W7Ti2 (#164), +2.4% strain applied along the [1-100] axis by EAM (force field) -> energy relative to the unstrained cell 9.061 meV/atom, uniaxial stress, positive in tension 7.305 GPa
Na2ZrSeO6 (R-3), +2% biaxial strain in the (0001) plane by MS1 -> energy relative to the unstrained cell 6.235 meV/atom, mean in-plane stress, positive in tension 5.561 GPa
Cd3Zn3S2Se4 (Pm), +1.6% biaxial strain in the (001) plane by PET-MAD-S 1.6 (machine-learned potential) -> energy relative to the unstrained cell 3.874 meV/atom, mean in-plane stress, positive in tension 1.565 GPa
Al3GaBP5 (#160), (10-10) in-plane biaxial strain of +0.5% by PET-MAD-S 1.6 (machine-learned potential) -> energy relative to the unstrained cell 0.645 meV/atom, mean in-plane stress, positive in tension 1.026 GPa
CuPd5 (#65), +1.5% equibiaxial strain in (001), other strain components zero by MEAM (force field) -> energy relative to the unstrained cell 7.365 meV/atom, mean in-plane stress, positive in tension 5.351 GPa
SiGe4 (R-3m), -1% biaxial strain in the (11-20) plane by r2SCAN -> energy relative to the unstrained cell 3.026 meV/atom, mean in-plane stress, positive in tension -1.824 GPa
In8As7Sb (#115), (001) in-plane biaxial strain of +1.2% by HSE12 (remark: doubtful: the k-mesh, or the interpolation on it, may be too coarse) -> energy relative to the unstrained cell 2.725 meV/atom, mean in-plane stress, positive in tension 1.240 GPa
Hg3CdTe4 (#121), (100) in-plane biaxial strain of -1% by PBEsol -> energy relative to the unstrained cell 0.802 meV/atom, mean in-plane stress, positive in tension -0.388 GPa
Ru2BiO6 (P-31m), +2% biaxial strain in the (0001) plane by PBEsol -> energy relative to the unstrained cell 6.449 meV/atom, mean in-plane stress, positive in tension 4.367 GPa
Ga2TeSe (#186), (0001) in-plane biaxial strain of -0.8% by rev-vdW-DF2 -> energy relative to the unstrained cell 1.095 meV/atom, mean in-plane stress, positive in tension -0.741 GPa
Al7Ni2Nb2Ta (#8), uniaxial [010] strain of +3%, laterally clamped by PET-OMat-S (machine-learned potential) -> energy relative to the unstrained cell 11.29 meV/atom, uniaxial stress, positive in tension 7.561 GPa
TiPbAs2O8 (#12), (010) in-plane biaxial strain of +3% by r2SCAN -> energy relative to the unstrained cell 6.709 meV/atom, mean in-plane stress, positive in tension 2.778 GPa
PbGe3Si14C2 (#6), (100) in-plane biaxial strain of +1% by PBEsol -> energy relative to the unstrained cell 2.249 meV/atom, mean in-plane stress, positive in tension 1.927 GPa
TiAlLaO5 (#15), (001) in-plane biaxial strain of +1.5% by PET-MAD-S 1.6 (machine-learned potential) -> energy relative to the unstrained cell 4.468 meV/atom, mean in-plane stress, positive in tension 3.701 GPa
α-cristobalite SiO2 (P41212), +4.5% shear strain between [001] and [100] by non-SCC DFTB (tight binding) -> energy relative to the unstrained cell 5.988 meV/atom, shear stress 3.109 GPa
Hg3S2Se (#186), +3% equibiaxial strain in (0001), other strain components zero by HSE06 -> energy relative to the unstrained cell 18.57 meV/atom, mean in-plane stress, positive in tension 3.352 GPa
NbCs2I6 (#225), (110) in-plane biaxial strain of +1.2% by PET-OMAD-S (machine-learned potential) -> energy relative to the unstrained cell 0.779 meV/atom, mean in-plane stress, positive in tension 0.254 GPa
Al3Co2Cu (#139), sheared by +4.5% between the [100] and [001] axes by PET-OMAD-S (machine-learned potential) -> energy relative to the unstrained cell 9.432 meV/atom, shear stress 5.727 GPa
Al5FeHf (#123), (110) in-plane biaxial strain of -3.6% by PBEsol -> energy relative to the unstrained cell 32.56 meV/atom, mean in-plane stress, positive in tension -9.227 GPa
SnTi2Ca2O8 (#12), +3% strain applied along the [001] axis by MACE-MPA-0+D3(BJ) (machine-learned potential) -> energy relative to the unstrained cell 6.167 meV/atom, uniaxial stress, positive in tension 5.123 GPa
Ag5BiO5 (C2/m), -0.8% biaxial strain in the (001) plane by MACE-MPA-0 (machine-learned potential) -> energy relative to the unstrained cell 0.630 meV/atom, mean in-plane stress, positive in tension -0.787 GPa
Ga2Si2O7 (#12), -3.6% strain applied along the [001] axis by PET-OMat-S (machine-learned potential) -> energy relative to the unstrained cell 9.748 meV/atom, uniaxial stress, positive in tension -7.799 GPa
Au2Mg2Ca3P4 (#164), sheared by +2.4% between the [0001] and [1-100] axes by GAM -> energy relative to the unstrained cell 1.079 meV/atom, shear stress 0.682 GPa
GaV2S4 (#141), +1% strain applied along the [110] axis by PET-OMat-S (machine-learned potential) -> energy relative to the unstrained cell 0.498 meV/atom, uniaxial stress, positive in tension 0.875 GPa